Calculated properties

Task: estimate the HISS result for Zn replacing Hf near the interface of an amorphous HfO2 layer on amorphous InGa3Zn2O8 (5.6 Å from interface 2 in a-HfO2, coordinated by 7 O) (remark: one site in one model; a metastable level in HSE06; includes a wider rearrangement of the stack; not converged with the cell's size; the same calculation in HSE06 missed its lab check).
Answer: ε(-1/-2) − E_VBM, a-InGa3Zn2O8 1.56 eV

Q: What does HISS give for S-decorated O vacancy near the interface of amorphous Al2O3 on amorphous InGa3Zn2O8 (distance from interface 1 into the amorphous InGa3Zn2O8: 0.3 Å) (remark: one site in one model; a metastable level in HSE06; the passivant doesn't stay bonded at the defect; includes a wider rearrangement of the stack; an unsure charge correction; its depth differs with its charge; the same calculation in HSE06 missed its lab check)?
A: The ε(+5/+4) − E_VBM, a-InGa3Zn2O8 is 1.74 eV.